Simulation summary

K2Cd2Si2O7 (P-31m); r2SCAN meta-GGA; m*$_{DOS}$ (electrons): 0.42 m_0; effective DOS N$_{c}$ (T = 300 K): 6.8e+18 cm⁻³; E$_{CB2}$ − E$_{CB1}$: 3.43 eV; hole effective mass: 2.4 m_0; density of states effective mass of holes: 4.4 m_0; hole effective density of states (Nv) at 300 K: 2.3e+20 cm⁻³
Pb$_{2}$(C$_{2}$O$_{4}$)Cl$_{2}$ (C2/m, no. 12); r2SCAN meta-GGA; average net Bader charge per Pb atom: 1.47 e; average net Bader charge per C atom: 1.75 e; average net Bader charge per O atom: -1.26 e; average net Bader charge per Cl atom: -0.71 e
LiRh(SO$_{4}$)$_{2}$ (C2/m, no. 12); r2SCAN shifted to the HSE06 gap; refractive index at 589 nm at 37° to the c axis: 1.85; refractive index at 589 nm for light polarized at 39° to a: 1.90; index of refraction for b-polarized light (589 nm): 1.90
orthorhombic SnHgK2Te2Se2 (Fmm2, #42), 119Sn Mössbauer spectrum; r2SCAN+rVV10; tin isomer shift referenced to SnO$_{2}$ or CaSnO$_{3}$: 1.72 mm/s; QS(Sn): -0.21 mm/s; EFG tensor eigenvalue V$_{zz}$ for Sn: 2.45 ×10²¹ V/m²; electric field gradient asymmetry η at the tin nucleus: 0.57